Relaxed structures from a DFT study of these cases:
- Ru in place of one Al atom in the top plane of the Al-terminated NiAl(100) surface
- Ru in place of one Al atom 2.9 Å below the Al-terminated NiAl(100) surface
- Ru in place of one Al atom 5.7 Å below the Al-terminated NiAl(100) surface

They can include metastable forms, forms that only their symmetry keeps from distorting, and reference structures, such as a clean host or a free molecule. Many lattices were held, and may come from another functional. Learned potentials proposed many of the starting structures, and made any amorphous part.

A slab (39 Al, 32 Ni and 1 Ru atoms), relaxed in rev-vdW-DF2 with the first 24 atoms held:
72
Lattice="8.1419 0 0 0 8.1419 0 0 0 25" pbc="T T F"
Al 2.035 0 5.5
Al 6.106 0 5.5
Al 0 2.035 5.5
Al 4.071 2.035 5.5
Al 2.035 4.071 5.5
Al 6.106 4.071 5.5
Al 0 6.106 5.5
Al 4.071 6.106 5.5
Ni 0 0 6.939
Ni 4.071 0 6.939
Ni 2.035 2.035 6.939
Ni 6.106 2.035 6.939
Ni 0 4.071 6.939
Ni 4.071 4.071 6.939
Ni 2.035 6.106 6.939
Ni 6.106 6.106 6.939
Al 2.035 0 8.379
Al 6.106 0 8.379
Al 0 2.035 8.379
Al 4.071 2.035 8.379
Al 2.035 4.071 8.379
Al 6.106 4.071 8.379
Al 0 6.106 8.379
Al 4.071 6.106 8.379
Ni 2.029 2.035 9.831
Ni 6.112 2.035 9.831
Ni 0 4.073 9.849
Ni 4.071 4.077 9.831
Ni 2.034 6.106 9.849
Ni 6.108 6.106 9.849
Ni 0 8.14 9.849
Ni 4.071 8.136 9.831
Al 4.071 2.035 11.24
Al 0 2.035 11.275
Al 2.029 4.078 11.269
Al 6.113 4.078 11.269
Al 0 6.106 11.293
Al 4.071 6.106 11.275
Al 2.029 8.135 11.269
Al 6.113 8.135 11.269
Ni 4.071 0.031 12.658
Ni 2.066 2.035 12.657
Ni 6.075 2.035 12.658
Ni 4.071 4.04 12.658
Ni 0 4.077 12.722
Ni 2.029 6.106 12.722
Ni 6.112 6.107 12.722
Ni 0 8.136 12.722
Al 0 2.036 14.112
Al 4.071 6.107 14.113
Al 2.082 0.047 14.161
Al 6.06 0.047 14.161
Al 4.071 2.035 14.197
Al 2.081 4.024 14.161
Al 6.06 4.024 14.161
Al 0 6.107 14.265
Ni 0 0.092 15.478
Ni 0 3.98 15.477
Ni 2.126 6.106 15.477
Ni 6.015 6.106 15.478
Ni 4.071 0.028 15.793
Ni 2.064 2.036 15.794
Ni 6.079 2.035 15.793
Ni 4.071 4.043 15.792
Al 0 2.036 17
Al 1.843 4.263 17.043
Al 6.299 4.263 17.043
Al 4.07 6.106 17
Al 1.843 7.949 17.043
Al 6.299 7.949 17.043
Al 4.071 2.036 17.08
Ru 0 6.107 17.059

A slab (39 Al, 32 Ni and 1 Ru atoms), relaxed in rev-vdW-DF2 with the first 24 atoms held:
72
Lattice="8.1419 0 0 0 8.1419 0 0 0 25" pbc="T T F"
Al 2.035 0 5.5
Al 6.106 0 5.5
Al 0 2.035 5.5
Al 4.071 2.035 5.5
Al 2.035 4.071 5.5
Al 6.106 4.071 5.5
Al 0 6.106 5.5
Al 4.071 6.106 5.5
Ni 0 0 6.939
Ni 4.071 0 6.939
Ni 2.035 2.035 6.939
Ni 6.106 2.035 6.939
Ni 0 4.071 6.939
Ni 4.071 4.071 6.939
Ni 2.035 6.106 6.939
Ni 6.106 6.106 6.939
Al 2.035 0 8.379
Al 6.106 0 8.379
Al 0 2.035 8.379
Al 4.071 2.035 8.379
Al 2.035 4.071 8.379
Al 6.106 4.071 8.379
Al 0 6.106 8.379
Al 4.071 6.106 8.379
Ni 8.134 0.007 9.839
Ni 2.028 2.043 9.839
Ni 6.114 2.028 9.839
Ni 0.008 4.064 9.839
Ni 4.081 4.079 9.837
Ni 2.043 6.116 9.837
Ni 6.099 6.097 9.836
Ni 4.061 8.134 9.836
Al 2.028 0.008 11.268
Al 0.001 2.036 11.34
Al 4.07 2.035 11.254
Al 2.065 4.099 11.26
Al 6.115 4.064 11.268
Al 0 6.106 11.254
Al 4.071 6.106 11.288
Al 6.077 8.114 11.259
Ni 6.066 1.994 12.625
Ni 2.076 2.077 12.628
Ni 0.043 4.112 12.627
Ni 8.099 8.101 12.625
Ni 4.034 0 12.725
Ni 4.11 4.07 12.725
Ni 2.035 6.144 12.725
Ni 6.107 6.07 12.725
Al 4.071 6.107 14.13
Al 6.16 0.054 14.16
Al 1.869 0.163 14.178
Ru -0.001 2.034 14.25
Al 4.074 2.035 14.166
Al 6.273 3.905 14.178
Al 1.985 4.019 14.158
Al 0 6.108 14.166
Ni 4.166 4.095 15.549
Ni 6.082 6.013 15.55
Ni 3.978 8.117 15.55
Ni 2.06 6.199 15.55
Ni 5.967 1.857 15.849
Ni 2.18 2.211 15.838
Ni 0.177 4.213 15.841
Ni 7.964 8 15.848
Al 0.005 2.037 16.777
Al 1.992 0.043 16.972
Al 6.151 4.026 16.972
Al 4.07 6.105 17.043
Al 4.071 2.036 17.15
Al 2.201 4.234 17.1
Al 0 6.105 17.149
Al 5.939 7.974 17.104

A slab (39 Al, 32 Ni and 1 Ru atoms), relaxed in rev-vdW-DF2 with the first 24 atoms held:
72
Lattice="8.1419 0 0 0 8.1419 0 0 0 25" pbc="T T F"
Al 2.035 0 5.5
Al 6.106 0 5.5
Al 0 2.035 5.5
Al 4.071 2.035 5.5
Al 2.035 4.071 5.5
Al 6.106 4.071 5.5
Al 0 6.106 5.5
Al 4.071 6.106 5.5
Ni 0 0 6.939
Ni 4.071 0 6.939
Ni 2.035 2.035 6.939
Ni 6.106 2.035 6.939
Ni 0 4.071 6.939
Ni 4.071 4.071 6.939
Ni 2.035 6.106 6.939
Ni 6.106 6.106 6.939
Al 2.035 0 8.379
Al 6.106 0 8.379
Al 0 2.035 8.379
Al 4.071 2.035 8.379
Al 2.035 4.071 8.379
Al 6.106 4.071 8.379
Al 0 6.106 8.379
Al 4.071 6.106 8.379
Ni 0.046 0 9.793
Ni 4.025 0 9.793
Ni 6.106 2.081 9.793
Ni 6.106 6.061 9.793
Ni 2.035 2.052 9.857
Ni 0.017 4.071 9.857
Ni 4.054 4.071 9.857
Ni 2.036 6.09 9.857
Al 2.036 0 11.26
Ru 6.106 0 11.287
Al 4.131 1.976 11.272
Al 8.081 1.975 11.272
Al 2.036 4.071 11.266
Al 6.106 4.071 11.26
Al 4.132 6.167 11.272
Al 8.082 6.166 11.271
Ni 0.089 0 12.746
Ni 3.982 0 12.746
Ni 2.035 2.058 12.673
Ni 6.106 2.124 12.746
Ni 0.022 4.071 12.674
Ni 4.049 4.071 12.674
Ni 6.107 6.018 12.746
Ni 2.036 6.084 12.673
Al 6.106 0 14.03
Al 2.035 0 14.177
Al 0.023 2.057 14.158
Al 4.048 2.057 14.158
Al 2.035 4.071 14.17
Al 6.107 4.071 14.176
Al 0.023 6.084 14.158
Al 4.048 6.084 14.158
Ni 4.08 0 15.601
Ni 8.132 -0.001 15.601
Ni 6.106 2.025 15.6
Ni 6.107 6.115 15.6
Ni 2.035 2.036 15.697
Ni 0.001 4.07 15.695
Ni 4.07 4.071 15.695
Ni 2.036 6.106 15.696
Al 2.036 0 17.023
Al 4.092 2.015 17.009
Al 8.12 2.014 17.01
Al 2.036 4.071 17.029
Al 6.106 4.071 17.023
Al 4.092 6.126 17.01
Al 8.121 6.126 17.01
Al 6.106 8.14 16.967
